First-principles data

orthorhombic In<sub>2</sub>Se<sub>3</sub> (indium(III) selenide) (Imm2), T = 300 K / r2SCAN+rVV10 / median heat-carrier speed in the least thermally conductive direction 1.1 km/s / median lifetime of heat-carrying phonons along the direction of lowest thermal conductivity 16 ps
lenaite (silver iron sulfide), T = 300 K / r²SCAN / size of cubic forces relative to harmonic forces in per cent for classical thermal motion 25 / four-phonon share of heat-carrying phonon scattering in per cent 32 / percent of lattice heat conduction due to interband phonon tunneling 10
tetradymite-type Sb<sub>2</sub>SeTe<sub>2</sub> / r2SCAN+SOC (remark: The undoped crystal's own electrons and holes change the coefficient by 10 μV/K or more up to 10¹⁸ per cm³ at 300 K, up to 10¹⁹ at 600 K and up to 10²⁰ at 900 K, and the second set's often at heavier doping and lower temperature too. Those values hang on the gap, and on giving electrons and holes the same relaxation time. r2SCAN usually makes a gap too narrow. HSE06 gives these bands a gap of 0.03 eV) / σ<sub>a</sub>/τ (undoped, 300 K) 0.10 ×10¹⁸ per Ω m s / σ<sub>a</sub>/τ (undoped, 600 K) 0.78 ×10¹⁸ per Ω m s / σ<sub>a</sub>/τ (undoped, 900 K) 2.7 ×10¹⁸ per Ω m s / intrinsic electrical conductivity in the c direction divided by the relaxation time at 300 K 0.036 ×10¹⁸ per Ω m s / intrinsic electrical conductivity in the c direction divided by the relaxation time at 600 K 0.25 ×10¹⁸ per Ω m s / intrinsic electrical conductivity in the c direction divided by the relaxation time at 900 K 0.90 ×10¹⁸ per Ω m s
Al2Te2Se (Imm2) / r2SCAN+rVV10 / Δa/a<sub>0</sub> in percent at a ΔV/V<sub>0</sub> of 1% 0.24 / per cent change in b-axis length for a unit-cell volume change of 1 per cent 0.22 / percent c-axis strain at 1% volumetric strain 0.55